First-principles data

Calculations on ordered Zn0.75Cd0.25S0.25Se0.5Te0.25 (Pm) with PBEsol+D3(BJ) (remark: doubtful: it includes the strain energy of another functional's geometry) yield an energy of mixing from Cd4SSe2Te and Zn4SSe2Te in the Amm2 structure of 17.24 meV/atom.